Computed values

EAM (force field) predicts that tetragonal Mo3Pt2W3 (space group #115) (-1.2% (001) biaxial strain) has an energy relative to the unstrained cell of 1.422 meV/atom and a mean in-plane stress, positive in tension of -1.162 GPa. SevenNet-l3i5 (machine-learned potential) gives trigonal diiron silicide (space group #164) (uniaxially strained by +0.8% along [0001]) an energy relative to the unstrained cell of 0.682 meV/atom and a uniaxial stress, positive in tension of 2.477 GPa. EAM (force field) predicts that tetragonal FePd9Ti2 (space group #123) ([001], [100] shear strain component = +1.5%) has an energy relative to the unstrained cell of 0.656 meV/atom and a shear stress of 0.922 GPa. MACE-MPA-0 (machine-learned potential) predicts that CuInSe2 (space group R-3m) (+1.5% biaxial strain in the (0001) plane) has an energy relative to the unstrained cell of 3.264 meV/atom and a mean in-plane stress, positive in tension of 1.650 GPa. MACE-MPA-0 (machine-learned potential) predicts that selenospinel CuRh2Se4 (-2.25% biaxial strain in (100), no Poisson relaxation) has an energy relative to the unstrained cell of 13.71 meV/atom and a mean in-plane stress, positive in tension of -5.099 GPa. PET-MAD-S 1.6 (machine-learned potential) predicts that LaAgSeSO8 (space group P3m1) (-2.4% biaxial strain in the (0001) plane) has an energy relative to the unstrained cell of 6.601 meV/atom and a mean in-plane stress, positive in tension of -2.969 GPa. r2SCAN gives rhombohedral Ca6MoO12W (space group #148) (uniaxially strained by +1% along [11-20]) an energy relative to the unstrained cell of 0.620 meV/atom and a uniaxial stress, positive in tension of 1.499 GPa. PBEsol gives rhombohedral Hg3S5Zn2 (space group #160) (+1% (11-20) biaxial strain) an energy relative to the unstrained cell of 1.400 meV/atom and a mean in-plane stress, positive in tension of 1.049 GPa. PET-OMAD-S (machine-learned potential) predicts that Ti4ZnRh (space group P4/nmm) (-1.5% uniaxial strain along [110]) has an energy relative to the unstrained cell of 1.259 meV/atom and a uniaxial stress, positive in tension of -1.718 GPa. Tersoff (force field) gives Si3C4 (space group C2/m) (+3% shear strain between [100] and [010]) an energy relative to the unstrained cell of 11.75 meV/atom and a shear stress of 12.94 GPa. MACE-MPA-0 (machine-learned potential) gives AgCd2GaS4 (space group Pmn21) (-4.5% biaxial strain in the (001) plane) an energy relative to the unstrained cell of 28.75 meV/atom and a mean in-plane stress, positive in tension of -4.256 GPa. optB88-vdW gives Cs2PtI6 (space group Fm-3m) (+0.75% biaxial strain in the (111) plane) an energy relative to the unstrained cell of 0.581 meV/atom and a mean in-plane stress, positive in tension of 0.309 GPa. BEEF-vdW predicts that monoclinic ruthenium(VIII) oxide (space group #15) (+2% biaxial strain in (001), no Poisson relaxation) has an energy relative to the unstrained cell of 0.390 meV/atom and a mean in-plane stress, positive in tension of 0.414 GPa. EAM (force field) predicts that hexagonal Au5W (space group #189) (+2.4% biaxial strain in (0001), no Poisson relaxation) has an energy relative to the unstrained cell of 20.10 meV/atom and a mean in-plane stress, positive in tension of 7.223 GPa. r2SCAN gives cubic stannic oxide (space group #205) ([110], [001] shear strain component = +1.12%) an energy relative to the unstrained cell of 0.534 meV/atom and a shear stress of 1.374 GPa. PET-OMat-S (machine-learned potential) predicts that rhombohedral F6GeK2Mn (space group #148) (+1% (0001) biaxial strain) has an energy relative to the unstrained cell of 0.919 meV/atom and a mean in-plane stress, positive in tension of 0.901 GPa.